{"compound": "lithium vanadium nickel oxide Li₃VNi₃O₈", "space_group": "R3̄m, No. 166", "method": "DFT (PBEsol)", "net magnetic moment μ [μ_B/atom]": 0.27}
{"compound": "SnGe₃Te₄", "space_group": "Cm, No. 8", "system": "-1% biaxial strain in the (001) plane", "method": "DFT (r2SCAN)", "mean atomic volume [Å3/atom]": 28.9}
{"compound": "gallium aluminum nitride GaAl₃N₄", "space_group": "Pm, No. 6", "method": "PBE+D4", "average electron effective mass [m_0]": 0.28}
{"compound": "PtIrGeSi", "space_group": "Pmn2₁, No. 31", "system": "-1% uniaxial strain along [010]", "method": "CHGNet 0.3.0 (machine-learned potential)", "mean atomic volume [Å3/atom]": 15.7}
{"compound": "zirconium telluride ZrTe₅", "system": "two-dimensional crystal", "method": "DFT (LDA)", "remark": "doubtful: it includes the strain energy of another functional's geometry", "formation energy per atom [eV atom⁻¹]": -0.43}
{"compound": "CsGaS2-mC16", "space_group": "C2/c", "method": "mBJ", "calculated energy band gap [eV]": 4.46}
{"compound": "lead tin telluride PbSnTe₂", "space_group": "R3̄m, No. 166", "method": "DFT (PBE)", "calculated energy band gap [eV]": 0.40}
{"compound": "BiSbSeTe₂", "space_group": "P2₁/m, No. 11", "system": "+1.2% uniaxial strain along [100]", "method": "PBE+D3(BJ)", "maximum distance from Te to its first-shell neighbors [Å]": 3.090, "⟨ε_⊥⟩ [%]": -0.380}